hexagonal Cu1 Sc6 Se1 Te1 (P-6) / MACE-MPA-0 (machine-learned potential) / shear modulus (Hill average): 35.30 GPa / Young's modulus (Hill average): 90.57 GPa / highest zone-centre vibration of the computed cell: 212.1 cm⁻¹ / energy of mixing from Sc6CuTe2 and Sc6CuSe2 in the P-62m structure: 8.354 meV/atom / Poisson's ratio (Hill average): 0.283 / longitudinal speed of sound in a polycrystal: 4.955 km/s
tetragonal Ge2 Sc1 Y2(100) slab (P4/mbm), 14.5 Å slab / DFT-LDA (remark: doubtful: it includes the strain energy of another functional's geometry) / surface energy: 1.68 J/m²
hexagonal Bi1 K2 Rb1(11-20) slab (P-6m2), 9.3 Å slab / HSE / electron affinity: 2.62 eV
tetragonal YC2 (I4/mmm), S substituting for C, 6.25% S / HSE / density of states within about 0.4 eV of the Fermi level: 0.197 states/eV per atom
tetragonal Au1 Ta1 W1 (P4/nmm) / GGA-PBEsol / elastic constant C33: 341.4 GPa / elastic constant C44: 81.41 GPa / Poisson's ratio (Hill average): 0.367 / longitudinal speed of sound in a polycrystal: 4.315 km/s / transverse speed of sound in a polycrystal: 1.980 km/s / elastic Debye temperature: 260.3 K
Hf5Zr2C3N4 (Cm), Se substituting for N (site 3 of 4), 1 in 12 / r²SCAN / lattice constant a: 5.677 Å / lattice constant b: 3.278 Å / lattice constant c: 18.92 Å / mean distance from the doped site to its 6 nearest neighbours: 2.585 Å / change in volume per atom: 3.150 %
rhombohedral Mo1 W7 (R-3m), neutral molybdenum vacancy defect, 32 atoms/cell / r²SCAN (remark: doubtful) / density of states within about 0.4 eV of the Fermi level: 0.419 states/eV per atom
monoclinic Rb2 S4 Sn1 Th1 (P2/m), sodium-for-rubidium substitution (site 2 of 2), on 1 of 8 sublattice sites / DD-PBE0 / computed widest gap near the Fermi level: 2.313 eV / computed gap between filled and empty levels: 2.313 eV
triclinic C8 Cr1 Ta4 W1 Zr2 (P-1) / GGA-PBEsol (remark: doubtful: it relaxed to a cell whose proportions differ from the given one's by over 8%) / volume: 11.0 Å³ per atom
Al2 Ga2 Mn3, (100) surface slab, roughly 8 angstroms thick, using the ordered phase's crystallographic axes, outermost aluminum atoms replaced by indium / HSE (remark: doubtful) / work function: 4.46 eV
diamond cubic silicon, substitutional rhenium, on 1 of 32 sublattice sites / LC-ωPBE / computed widest gap near the Fermi level: 0.949 eV / computed gap between filled and empty levels: 0.000 eV / net spin moment of the cell: 1 μB / largest spin moment on one atom: 1.040 μB [lab value: Si (Fd-3m): band gap 1.14 eV (undoped)]
rhombohedral Cd1 Mg1 O4 Zn2 (R3m), neutral cadmium vacancy defect, 32 atoms/cell / r²SCAN / computed widest gap near the Fermi level: 0.951 eV / computed gap between filled and empty levels: 0.032 eV